Simulation summary

Task: estimate the r²SCAN result for a neutral C interstitial in Si11C (P-4m2) (48-atom cell).
Answer: density of states within about 0.4 eV of the Fermi level 0.098 states/eV per atom

Q: What does r2SCAN+D4 give for a phosphorus-on-selenium substitution (site 2 of 2) in ordered Cd0.5Zn0.5Se0.5Te0.5 (I212121, #24) (site fraction 1/8)?
A: The substitution energy is 1.91 eV.

Q: What does r²SCAN give for ordered CoGe1.5Sn0.25Si0.25 (Cm, #8)?
A: The density of states within about 0.4 eV of the Fermi level is 0.417 states/eV per atom and the energy of mixing from Co2Ge3Si and Co2Ge3Sn in the Aem2 structure is 13.52 meV/atom.

Task: estimate the HSE result for a titanium-on-tantalum substitution in rock-salt TaC (site fraction 1/27).
Answer: substitution energy -1.04 eV

Task: estimate the r2SCAN+rVV10 result for ordered Sn0.5Si0.5BiTe3 (P31m, #157).
Answer: density 6.321 g/cm³, mean distance to the nearest neighbour 2.723 Å, lattice constant a 7.411 Å, lattice constant c 7.349 Å, mean distance from Sn to its 4 nearest neighbours 2.712 Å and mean distance from Si to its 4 nearest neighbours 2.524 Å

Q: What does PET-OMAD-S (machine-learned potential) give for a (110) slab of ordered GeS0.5Te0.5 (P21/m, #11) (6.6 Å thick film)?
A: The surface energy is 0.27 J/m².

Q: What does HSE give for a film, in (100) orientation, of Fe10Si (t ≈ 10 Å, outermost Fe atoms replaced with Ni)?
A: The work function is 4.09 eV.

Task: estimate the PET-OMat-S (machine-learned potential) result for a cobalt-on-chromium substitution in NbCrN (P4/nmm, #129) (site fraction 1/8).
Answer: substitution energy 0.67 eV

Task: estimate the r²SCAN result for a (010) slab of ordered Ga0.5Al0.5P0.25Sb0.75 (Cm, #8) (10.5 Å thick film).
Answer: ionization potential 5.04 eV

Task: estimate the optB88-vdW result for a silver-on-indium substitution in wurtzite InN (site fraction 1/18) (remark: doubtful: it includes the strain energy of another functional's geometry).
Answer: substitution energy 4.06 eV

Q: What does MS1 give for a (110) slab of MgHf3Pt2 (Pmc21, #26) (7.8 Å thick film) (remark: doubtful: it includes the strain energy of another functional's geometry)?
A: The surface energy is 1.92 J/m².

Q: What does GGA-PBEsol give for CsAuTe (Pmma, #51)?
A: The calculated band gap is 1.04 eV.

Task: estimate the HSEsol result for BaEu3Ti4O10 (I4/mmm, #139).
Answer: net magnetic moment 1.18 μB per atom

Q: What does LDA give for Be2CuGaS4 (I-42m, #121)?
A: The hole mass (harmonic mean over directions) is 0.559 m_e.

Task: estimate the HISS result for a (100) slab of Na2MgSnSe4 (I-4, #82) (13.8 Å thick film).
Answer: calculated band gap 2.97 eV

Task: estimate the HSE06+D3 result for an isolated sheet of TeSe2 (C2, #5) (5-layer stack).
Answer: electron affinity 3.72 eV

Q: What does r²SCAN give for a copper-on-aluminum substitution in Ni3ZnAl2 (P4/mmm, #123) (site fraction 1/8)?
A: The substitution energy is 1.33 eV.

Task: estimate the GGA-PBEsol result for a (100) slab of trirutile NiTa2O6 (7.1 Å thick film).
Answer: net magnetic moment 0.22 μB per atom

Q: What does r²SCAN give for neutral nitrogen in an interstitial position in TiPdIn (P63/mmc, #194) (36-atom cell, chemical potentials of the pure elements)?
A: The formation energy is 0.02 eV.

Task: estimate the mBEEF result for neutral lanthanum on the aluminum site in LaPd4ZnAl2 (R-3m, #166) (32-atom cell, chemical potentials of the pure elements) (remark: doubtful: it includes the strain energy of another functional's geometry).
Answer: formation energy 1.02 eV

Q: What does GGA-PBEsol give for an antimony-on-arsenic substitution in ordered In0.25Ga0.75P0.75As0.25 (R3m, #160) (site fraction 1/4)?
A: The substitution energy is 1.00 eV.

Q: What does PET-MAD-S 1.6 (machine-learned potential) give for a neutral Pt vacancy in Pt2BiSb (P-6m2) (32-atom cell, from the pure elements)?
A: The formation energy is 0.53 eV.

Q: What does GAM give for a zinc-on-nickel substitution (4-fold site) in CuNi5Te8 (I-4m2, #119) (site fraction 1/10)?
A: The density of states within about 0.4 eV of the Fermi level is 0.668 states/eV per atom.

Q: What does GGA-PBEsol give for a (11-20) slab of SrMnF6 (R-3m, #166) (7.1 Å thick film)?
A: The electron affinity is 5.81 eV.